First-principles data

WC predicts that Ni2Co5 (C2/m) has a net magnetic moment of 1.34 μB/atom.
TM gives C4H12CuN2O6 (C2/c) a net magnetic moment of 0.04 μB/atom.
LDA+SOC predicts that USbBi (P4/nmm) (biaxially strained by +1.2% in the (001) plane) has a net magnetic moment of 0.00 μB/atom.
DFT (PBEsol) predicts that Pt3Ni4 (R3) has a net magnetic moment of 0.53 μB/atom.
r2SCAN meta-GGA gives TiMnAg6 (P4/mmm) (on the lattice of TiMnPd6) a net magnetic moment of 0.80 μB/atom.
DFT-LDA gives Zn6NbMn (P4/mmm) a net magnetic moment of 0.25 μB/atom.
HSE06 hybrid DFT gives Co3FeSi2 (Cm) (Cm chemical order, 38% hetero-pairs) a net magnetic moment of 1.00 μB/atom.
DFT (PBEsol) gives D022-ordered Ni3Cr a net magnetic moment of 0.00 μB/atom.
r2SCAN meta-GGA predicts that CrO (P42/mmc) (biaxially strained by -2.4% in the (001) plane) has a net magnetic moment of 0.00 μB/atom.
r2SCAN meta-GGA gives AlMn2B2 MAB phase (parallel spin configuration) a net magnetic moment of 0.93 μB/atom.
HSE06 hybrid DFT predicts that RuRb2I6 (Fm-3m) has a net magnetic moment of 0.22 μB/atom.
WC gives Au3AgPd4V4 (C2) a net magnetic moment of 0.00 μB/atom.
MVS gives gamma′-Co3Ti (remark: doubtful) a net magnetic moment of 0.70 μB/atom.
HSE06 hybrid DFT predicts that Cu8Co4Fe (C2/m) (under 8 GPa) has a net magnetic moment of 0.87 μB/atom.
DFT (PBEsol) gives SnPtU (P-62m) (ε_[1-100] = +1%, uniaxial) a net magnetic moment of 0.90 μB/atom.
DFT (PBEsol) predicts that MoNiCu2O6 (R3) (constrained to the Mn2NiMoO6 lattice) has a net magnetic moment of 0.38 μB/atom.
r2SCAN meta-GGA gives Mg2HgMnTe4 (P3m1) (remark: not the ground state) a net magnetic moment of 0.62 μB/atom.
vdW-DF gives AlCoRh (Fmmm) a net magnetic moment of 0.58 μB/atom.
r2SCAN meta-GGA gives Tl4MnSnF12 (R-3m) (-0.5% biaxial strain in the (0001) plane) a net magnetic moment of 0.17 μB/atom.
r2SCAN meta-GGA gives MoBaPO6 (P312) a net magnetic moment of 0.11 μB/atom.
DFT (PBEsol) predicts that Hf2CuCeN4 (Cmcm) (biaxially strained by +2.4% in the (001) plane) has a net magnetic moment of 0.06 μB/atom.
DFT-LDA gives V4O9 (Pnma) a net magnetic moment of 0.13 μB/atom.
SOGGA gives Mn5Fe2Co3 (P4/mmm) a net magnetic moment of 1.79 μB/atom.
HSE06 hybrid DFT predicts that FePO (P21/c) has a net magnetic moment of 0.33 μB/atom.
HSE06 hybrid DFT gives NiF3 (R-3) a net magnetic moment of 0.25 μB/atom.
DFT-LDA predicts that ZnCu2O4 (Fd-3m) has a net magnetic moment of 0.00 μB/atom.
r²SCAN-L predicts that MnGeF4 (R-3m) has a net magnetic moment of 0.83 μB/atom.
r2SCAN meta-GGA gives AlCuF6 (P-3) (remark: doubtful) a net magnetic moment of 0.08 μB/atom.
WC gives Au2Cr (I4/mmm) a net magnetic moment of 0.00 μB/atom.
DFT-LDA gives RbOsBr6 (R-3m) (at 1 GPa) a net magnetic moment of 0.30 μB/atom.
PBEsol+SOC gives Gd6TaO12 (R-3) a net magnetic moment of 2.14 μB/atom.
HSE06 hybrid DFT gives NbMn2CoO6 (P1) a net magnetic moment of 0.20 μB/atom.